Simulation summary

| Compound | Case | Functional | Remark | Thermodynamically stable charge state over the entire 4H-SiC band gap [e] |
|---|---|---|---|---|
| an O vacancy near the interface of nitrided SiO2 on the polar faces of 4H-SiC | 0.6 Å into the amorphous SiO2 from interface 2, the C face, (000-1), of 4H-SiC against nitrided SiO2, at a site bonded to 1 C + 1 Si | TASK | one site in one model; shallow levels aren't counted | 0.00 |